DFT results

With PBE, we obtain for the (010) face of CuTe<sub>2</sub>Br in No. 14 (film thickness 4.8 Å) a surface energy of 0.20 J m-2.

Calculations on In substituting for Cd in CdHgZnTe3 in P3m1 (1 in 4) with r2SCAN yield a calculated largest spacing between adjacent energy levels near the Fermi level of 0.353 eV and a calculated HOMO-LUMO energy gap ΔE<sub>HL</sub> of 0.000 eV.